Calculated properties

compound & space group & system & method & remark & result \\
\hline
Mg2AsCl & R3m & +3% biaxial strain in the (0001) plane, other dimensions held & DFT-PBEsol & - & nearest-neighbor distance averaged over all atoms 2.574 angstrom; min. Cl–1NN distance 2.724 angstrom; longest Cl bond length in the first coordination shell 2.753 angstrom \\
γ-Nb4N3 & - & -3.6% (001) biaxial strain, out-of-plane dimension fixed & DFT-PBEsol & - & nearest-neighbor distance averaged over all atoms 2.098 angstrom; min. N–1NN distance 2.098 angstrom; longest N bond length in the first coordination shell 2.162 angstrom \\
Nb2CGe & #166 & cell parameters taken from Nb2CSi & DFT-r2SCAN & - & nearest-neighbor distance averaged over all atoms 2.323 angstrom; average nearest-neighbor distance at the 6-coordinate Ge site 2.752 angstrom \\
AuGaTe2 & #160 & cell parameters taken from AuInTe2 & DFT-PBE & - & nearest-neighbor distance averaged over all atoms 2.730 angstrom; average nearest-neighbor distance at the 4-coordinate Ga site 2.814 angstrom \\
zinc-blende CdS & #216 & +3% (001) biaxial strain, out-of-plane dimension fixed & DFT-PBE & - & nearest-neighbor distance averaged over all atoms 2.618 angstrom; min. S–1NN distance 2.618 angstrom; longest S bond length in the first coordination shell 2.618 angstrom \\
Sn2STe & Pm & on the lattice of Ge2STe & DFT-PBE & - & nearest-neighbor distance averaged over all atoms 2.760 angstrom; average distance from the Sn site to its first coordination shell 2.719 angstrom \\
RbNdTe2 & R-3m & on the lattice of KNdTe2 & DFT-PBEsol & - & nearest-neighbor distance averaged over all atoms 3.219 angstrom; average nearest-neighbor distance at the 6-coordinate Rb site 3.530 angstrom \\
ordered In0.5Ga0.25Al0.25As & #8 & sheared by +3% between the [100] and [010] axes & DFT-PBE & - & nearest-neighbor distance averaged over all atoms 2.531 angstrom; min. In–1NN distance 2.645 angstrom; longest In bond length in the first coordination shell 2.679 angstrom \\
Li3Ga2FeS6 & - & ultrathin sheet & DFT-PBEsol & not the ground state & nearest-neighbor distance averaged over all atoms 2.316 angstrom; vertical height h between the lowest and highest atoms 2.634 angstrom; lattice parameter along the a axis 5.473 angstrom; unit-cell parameter b 16.44 angstrom; average nearest-neighbor distance at the 4-coordinate Fe site 2.298 angstrom \\
In4AlGaSe3S3 & Cm & +2% biaxial strain in the (001) plane, other dimensions held & PBE+D3(BJ) & - & nearest-neighbor distance averaged over all atoms 2.561 angstrom; min. Se–1NN distance 2.664 angstrom; longest Se bond length in the first coordination shell 2.700 angstrom \\
Na4MgAu & #97 & +3% (110) biaxial strain, out-of-plane dimension fixed & DFT-PBEsol & - & nearest-neighbor distance averaged over all atoms 3.112 angstrom; min. Mg–1NN distance 2.779 angstrom; longest Mg bond length in the first coordination shell 2.779 angstrom \\
GaTaCGe & #156 & cell parameters taken from GaVCGe & DFT-PBEsol & - & nearest-neighbor distance averaged over all atoms 2.107 angstrom; average distance from the Ta site to its first coordination shell 2.463 angstrom \\